DFT results

When MoW3ReS9Te (Cm) is calculated with r²SCAN+D3(BJ), the average bond length from Mo to its 4 closest atoms is 2.403 Å and the average bond length from W to its 4 closest atoms is 2.405 Å. When La3MoW2N6 (C2/m) is calculated with r2SCAN meta-GGA, the average bond length from Mo to its 4 closest atoms is 2.038 Å and the average bond length from W to its 4 closest atoms is 2.010 Å.